First-principles data

## loss of Cl⁻ from NiCl2(C2H4) on gas-phase electron attachment to leave neutral NiCl(C2H4)
r2SCAN-D4//ωB97X-D3(BJ) results
remark: not checked against measurements
reaction threshold energy from thermochemistry at 0 K: -0.86 eV

## gas-phase dissociative ionization e⁻ + Sn(CH2tBu)Cl3 → SnCl3 + CH2tBu⁺ (rearranged) + 2 e⁻
ωB97M-V//ωB97X-D3(BJ) results
remark: not checked against measurements
reaction threshold energy from thermochemistry at 0 K: 9.28 eV

## gas-phase dissociative electron attachment e⁻ + Si(OH)(OEt)3 → Si(OEt)3 + OH⁻
B2GP-PLYP-D3(BJ)//ωB97X-D3(BJ) results
remark: not checked against measurements
reaction threshold energy from thermochemistry at 0 K: 4.09 eV

## gas-phase dissociative ionization e⁻ + Zr(vinyl)4 → Zr(vinyl)3 + C2H3⁺ + 2 e⁻
ωB97M-V//ωB97X-D3(BJ) results
remark: not checked against measurements
reaction threshold energy from thermochemistry at 0 K: 11.69 eV

## reaction C2F3(g) + e⁻ → C2F2⁺(g) + F(g) + 2e⁻, parent molecule: trifluorovinyl radical
B2GP-PLYP-D3(BJ)//ωB97X-D3(BJ) results
remark: not checked against measurements
reaction threshold energy from thermochemistry at 0 K: 14.07 eV

## the gas-phase dissociative electron attachment e⁻ + Ta(NtBu)(NEtMe)3 → Ta(NEtMe)3⁻ + NtBu
PBE0-D3(BJ)//ωB97X-D3(BJ) results
remark: not checked against measurements; the double hybrid and the other functionals disagree
reaction threshold energy from thermochemistry at 0 K: 6.20 eV

## the gas-phase dissociative electron attachment e⁻ + AsPhCl2 → AsCl2 + Ph⁻
B2GP-PLYP-D3(BJ)//ωB97X-D3(BJ) results
remark: not checked against measurements
reaction threshold energy from thermochemistry at 0 K: 2.11 eV

## the gas-phase dissociative ionization e⁻ + AlBrI2 → AlBrI⁺ + I + 2 e⁻
CCSD(T)//ωB97X-D3(BJ) results
remark: not checked against measurements
reaction threshold energy from thermochemistry at 0 K: 10.67 eV

## gas-phase electron-impact dissociative ionization RhOCl2 + e⁻ → O⁺ + RhCl2 + 2e⁻
PBE0-D3(BJ)//ωB97X-D3(BJ) results
remark: not checked against measurements
reaction threshold energy from thermochemistry at 0 K: 17.20 eV

## gas-phase dissociative ionization e⁻ + BMe2(NEt2) → BMe2 + NEt2⁺ (rearranged) + 2 e⁻
B2GP-PLYP-D3(BJ)//ωB97X-D3(BJ) results
remark: not checked against measurements
reaction threshold energy from thermochemistry at 0 K: 10.29 eV

## gas-phase reaction e + SiF3(OCH2CF3) → SiF2(OCH2CF3)⁺ + F + 2e with rearrangement of the fragment ion
PBE0-D3(BJ)//ωB97X-D3(BJ) results
remark: not checked against measurements
reaction threshold energy from thermochemistry at 0 K: 13.38 eV

## the gas-phase dissociative ionization e⁻ + CoOBr → CoO⁺ + Br + 2 e⁻
PBE0-D3(BJ)//ωB97X-D3(BJ) results
remark: not checked against measurements
reaction threshold energy from thermochemistry at 0 K: 12.16 eV

## gas-phase dissociative ionization e⁻ + SiH2=NH → SiH2N⁺ (rearranged) + H + 2 e⁻, parent molecule: silanimine
r2SCAN-D4//ωB97X-D3(BJ) results
remark: not checked against measurements
reaction threshold energy from thermochemistry at 0 K: 11.80 eV

## gas-phase dissociative ionization e⁻ + InCl2(StBu) → InCl2⁺ + StBu + 2 e⁻
B2GP-PLYP-D3(BJ)//ωB97X-D3(BJ) results
remark: not checked against measurements
reaction threshold energy from thermochemistry at 0 K: 11.07 eV

## gas-phase ion-pair formation e⁻ + SiH2(py) → SiH2⁻ + pyridine⁺ + e⁻, py: pyridine
CCSD(T)//ωB97X-D3(BJ) results
remark: not checked against measurements
reaction threshold energy from thermochemistry at 0 K: 9.40 eV

## the gas-phase dissociative electron attachment e⁻ + MoO2Cl(OtBu) → MoOCl(OtBu)⁻ + O
B2GP-PLYP-D3(BJ)//ωB97X-D3(BJ) results
remark: not checked against measurements
reaction threshold energy from thermochemistry at 0 K: 5.22 eV